Formula & Symmetry & System & Theory & Remark & Result \\
\hline
rhombohedral ScGaAl$_2$N$_4$ & #160 & +0.75% biaxial strain parallel to (0001) & HSE06 hybrid DFT & - & calculated band gap 3.84 eV \\
tetragonal RhNiSb & #129 & - & vdW-DF2 & - & formation energy from the elements -0.11 eV atom⁻¹ \\
orthorhombic Rb$_4$AuBr$_3$ & #65 & - & r2SCAN meta-GGA & doubtful & m$_e$* 0.85 m₀ \\
monoclinic In$_2$Ga$_2$S$_3$Se & #8 & - & HSE12s & - & calculated band gap 1.89 eV \\
SrLaAgSe3 & Cmcm & - & r2SCAN meta-GGA & - & direction-averaged hole mass m$_h$ (harmonic mean) 0.760 m₀ \\
tetragonal HfNi$_2$Si$_2$ & #139 & - & PET-OMat-S (machine-learned potential) & - & V/N 13.5 A^3/atom \\
cubic CsYbCl$_3$ & - & - & r²SCANh & - & calculated E$_g$ (direct) 2.310 eV \\
Co2SiGe2 & P-3m1 & - & DFT (PBEsol) & - & bulk modulus B 166 GPa \\